First-principles data

r2SCAN predicts that YGeSi (Cmcm) has a first-neighbor distance r(Si–Si) of 2.36 Å, a first-neighbor distance r(Ge–Ge) of 2.75 Å and an Y–Si nearest-neighbor distance of 2.94 Å. r2SCAN predicts that Co$_{4}$B$_{3}$ (Pnma) has a first-neighbor distance r(B–B) of 1.85 Å and a Co–B nearest-neighbor distance of 1.98 Å. r2SCAN gives PdAuAl$_{2}$ (P4/mmm) a Pd–Al nearest-neighbor distance of 2.65 Å and an Au–Al nearest-neighbor distance of 2.74 Å. r2SCAN gives VW$_{5}$Mo$_{6}$ (Immm) a V–Mo nearest-neighbor distance of 2.71 Å and a W–Mo nearest-neighbor distance of 2.71 Å.